DFT results

1. monoclinic VAs2 [C2/m, no. 12]: PBEsol Voigt–Reuss–Hill shear modulus 103.6 GPa, isotropic Young's modulus in the Voigt–Reuss–Hill (VRH) scheme 247.5 GPa, ν (Hill average) 0.195, longitudinal sound speed in the polycrystalline material 6.197 km s⁻¹, speed of sound (shear waves, polycrystal) 3.815 km s⁻¹, Debye temperature derived from elastic moduli 501.3 K
2. monoclinic Na2SbInTe4 [P2/m, no. 10]: PBEsol Voigt–Reuss–Hill shear modulus 17.03 GPa, isotropic Young's modulus in the Voigt–Reuss–Hill (VRH) scheme 43.25 GPa, ν (Hill average) 0.270, longitudinal sound speed in the polycrystalline material 3.149 km s⁻¹, speed of sound (shear waves, polycrystal) 1.768 km s⁻¹, Debye temperature derived from elastic moduli 188.1 K
3. NaAg3Sr2S4 [Cm]: PET-OMat-S (machine-learned potential) Voigt–Reuss–Hill shear modulus 23.39 GPa, isotropic Young's modulus in the Voigt–Reuss–Hill (VRH) scheme 60.42 GPa, highest phonon frequency at q = 0 for the cell used in the calculation 259.9 cm^-1, ν (Hill average) 0.292, longitudinal sound speed in the polycrystalline material 4.127 km s⁻¹, speed of sound (shear waves, polycrystal) 2.239 km s⁻¹
4. tetragonal W2SiP [P4mm, no. 99]: PET-OMat-S (machine-learned potential) Voigt–Reuss–Hill shear modulus 152.4 GPa, isotropic Young's modulus in the Voigt–Reuss–Hill (VRH) scheme 374.4 GPa, c11 376.3 GPa, c12 166.5 GPa, c13 139.9 GPa, c33 422.9 GPa
5. tetragonal SrMg2As2 [I4/mmm, no. 139]: PBEsol+D3(BJ) Voigt–Reuss–Hill shear modulus 20.08 GPa, isotropic Young's modulus in the Voigt–Reuss–Hill (VRH) scheme 53.19 GPa, c11 114.8 GPa, c12 18.25 GPa, c13 27.06 GPa, c33 83.49 GPa
6. Rb4RuO4 [C2/m]: PBEsol Voigt–Reuss–Hill shear modulus 14.58 GPa, isotropic Young's modulus in the Voigt–Reuss–Hill (VRH) scheme 37.44 GPa, highest spin magnetic moment among all atomic sites 1.028 Bohr magnetons, ν (Hill average) 0.284, longitudinal sound speed in the polycrystalline material 3.283 km s⁻¹, speed of sound (shear waves, polycrystal) 1.803 km s⁻¹
7. tetragonal KNaOsO4 [I-4, no. 82]: PBEsol Voigt–Reuss–Hill shear modulus 6.54 GPa, isotropic Young's modulus in the Voigt–Reuss–Hill (VRH) scheme 17.47 GPa, c11 34.53 GPa, c12 9.02 GPa, c13 11.83 GPa
8. monoclinic Mg2VO3 [C2/m, no. 12]: CHGNet 0.3.0 (machine-learned potential) (remark: doubtful) Voigt–Reuss–Hill shear modulus 55.72 GPa, isotropic Young's modulus in the Voigt–Reuss–Hill (VRH) scheme 135.5 GPa, ν (Hill average) 0.216, longitudinal sound speed in the polycrystalline material 6.136 km s⁻¹, speed of sound (shear waves, polycrystal) 3.692 km s⁻¹, Debye temperature derived from elastic moduli 564.5 K
9. wurtzite BeS [P63mc, no. 186]: PET-OMAD-S (machine-learned potential) Voigt–Reuss–Hill shear modulus 63.68 GPa, isotropic Young's modulus in the Voigt–Reuss–Hill (VRH) scheme 155.2 GPa, highest phonon frequency at q = 0 for the cell used in the calculation 638.7 cm^-1, ν (Hill average) 0.219, longitudinal sound speed in the polycrystalline material 8.582 km s⁻¹, speed of sound (shear waves, polycrystal) 5.149 km s⁻¹
10. tetragonal CsSrH2F [P4/mmm, no. 123]: PBEsol Voigt–Reuss–Hill shear modulus 17.57 GPa, isotropic Young's modulus in the Voigt–Reuss–Hill (VRH) scheme 43.23 GPa, c11 48.90 GPa, c12 5.78 GPa, c13 12.22 GPa
11. Sr3BAsO3 [P63/mmc]: PET-OMAD-S+D3(BJ) (machine-learned potential) Voigt–Reuss–Hill shear modulus 42.07 GPa, isotropic Young's modulus in the Voigt–Reuss–Hill (VRH) scheme 102.6 GPa, c11 148.3 GPa, c12 38.65 GPa, c13 28.09 GPa, c33 84.60 GPa
12. triclinic PbB2ZrS5O [P1, no. 1]: SevenNet-l3i5 (machine-learned potential) Voigt–Reuss–Hill shear modulus 14.35 GPa, isotropic Young's modulus in the Voigt–Reuss–Hill (VRH) scheme 37.35 GPa, highest phonon frequency at q = 0 for the cell used in the calculation 1180 cm^-1, excess enthalpy over a mechanical mixture of R-3 PbB2ZrO6 and R-3 PbB2ZrS6 15.66 meV per atom, ν (Hill average) 0.301, longitudinal sound speed in the polycrystalline material 3.580 km s⁻¹
13. monoclinic Na2AgTiF7 [Cm, no. 8]: PBEsol Voigt–Reuss–Hill shear modulus 11.53 GPa, isotropic Young's modulus in the Voigt–Reuss–Hill (VRH) scheme 31.26 GPa, highest phonon frequency at q = 0 for the cell used in the calculation 538.7 cm^-1, ν (Hill average) 0.355, longitudinal sound speed in the polycrystalline material 3.663 km s⁻¹, speed of sound (shear waves, polycrystal) 1.735 km s⁻¹
14. monoclinic ordered AlSb0.25As0.75 [P21, no. 4]: PET-OMAD-S+D3(BJ) (machine-learned potential) Voigt–Reuss–Hill shear modulus 35.03 GPa, isotropic Young's modulus in the Voigt–Reuss–Hill (VRH) scheme 89.36 GPa, highest phonon frequency at q = 0 for the cell used in the calculation 352.4 cm^-1, excess enthalpy over a mechanical mixture of Pa-3 AlAs and Pa-3 AlSb 13.43 meV per atom, ν (Hill average) 0.276, empirical-model Hv 5.289 GPa
15. LiBaP [Cmcm]: PBEsol Voigt–Reuss–Hill shear modulus 31.06 GPa, isotropic Young's modulus in the Voigt–Reuss–Hill (VRH) scheme 75.11 GPa, ν (Hill average) 0.209, longitudinal sound speed in the polycrystalline material 4.635 km s⁻¹, speed of sound (shear waves, polycrystal) 2.811 km s⁻¹, Debye temperature derived from elastic moduli 317.6 K
16. cubic KSrP [F-43m, no. 216]: SevenNet-l3i5 (machine-learned potential) Voigt–Reuss–Hill shear modulus 11.49 GPa, isotropic Young's modulus in the Voigt–Reuss–Hill (VRH) scheme 30.12 GPa, c11 49.66 GPa, c12 14.98 GPa, c44 8.67 GPa, ν (Hill average) 0.311
17. GaAl3Sb4 [Cm]: PBEsol Voigt–Reuss–Hill shear modulus 28.68 GPa, isotropic Young's modulus in the Voigt–Reuss–Hill (VRH) scheme 72.93 GPa, ν (Hill average) 0.272, empirical-model Hv 4.330 GPa, longitudinal sound speed in the polycrystalline material 4.487 km s⁻¹
18. monoclinic ZnBiS2I [C2/m, no. 12]: PBEsol Voigt–Reuss–Hill shear modulus 23.22 GPa, isotropic Young's modulus in the Voigt–Reuss–Hill (VRH) scheme 59.04 GPa, ν (Hill average) 0.271, longitudinal sound speed in the polycrystalline material 3.377 km s⁻¹, speed of sound (shear waves, polycrystal) 1.892 km s⁻¹
19. tetragonal Ta3Pd2 [I4/mmm, no. 139]: SevenNet-0 (machine-learned potential) Voigt–Reuss–Hill shear modulus 23.27 GPa, isotropic Young's modulus in the Voigt–Reuss–Hill (VRH) scheme 67.31 GPa, c11 211.7 GPa, c12 202.0 GPa, c13 200.2 GPa, c33 274.9 GPa
20. CaCuCN [P4/nmm]: MACE-MPA-0 (machine-learned potential) Voigt–Reuss–Hill shear modulus 59.38 GPa, isotropic Young's modulus in the Voigt–Reuss–Hill (VRH) scheme 152.3 GPa, c11 160.1 GPa, c12 100.8 GPa, c13 73.42 GPa, c33 237.6 GPa
21. CuMgZnAlTe4 [I-4]: MACE-MPA-0 (machine-learned potential) Voigt–Reuss–Hill shear modulus 17.89 GPa, isotropic Young's modulus in the Voigt–Reuss–Hill (VRH) scheme 47.29 GPa, highest phonon frequency at q = 0 for the cell used in the calculation 276.1 cm^-1, excess enthalpy over a mechanical mixture of I-42m CuZn2AlTe4 and I-42m CuMg2AlTe4 0.838 meV per atom, ν (Hill average) 0.322, longitudinal sound speed in the polycrystalline material 3.789 km s⁻¹
22. Zr6InZn [Pm-3]: SevenNet-l3i5 (machine-learned potential) Voigt–Reuss–Hill shear modulus 23.80 GPa, isotropic Young's modulus in the Voigt–Reuss–Hill (VRH) scheme 65.09 GPa, c11 132.2 GPa, c12 56.51 GPa, c44 17.30 GPa, ν (Hill average) 0.367
23. tetragonal Mg2LaInSi [I4mm, no. 107]: PET-OMat-S (machine-learned potential) Voigt–Reuss–Hill shear modulus 32.57 GPa, isotropic Young's modulus in the Voigt–Reuss–Hill (VRH) scheme 81.71 GPa, c11 93.15 GPa, c12 35.67 GPa, c13 40.12 GPa, c33 81.11 GPa
24. triclinic Ag3SbS2TeSe [P1, no. 1]: PBEsol Voigt–Reuss–Hill shear modulus 10.76 GPa, isotropic Young's modulus in the Voigt–Reuss–Hill (VRH) scheme 28.52 GPa, highest phonon frequency at q = 0 for the cell used in the calculation 315.1 cm^-1, excess enthalpy over a mechanical mixture of C2 Ag3SbS2Se2 and C2 Ag3SbS2Te2 2.735 meV per atom, ν (Hill average) 0.325, longitudinal sound speed in the polycrystalline material 2.678 km s⁻¹